We ran r²SCAN's bands with HSE06's correction to the gap (without spin-orbit coupling) on orthorhombic CsCuZrSe3 (Cmcm) (temperature: 300, doping: 20) and found that its computed bandgap used in the calculation (negative if the bands overlap) is 1.03 eV.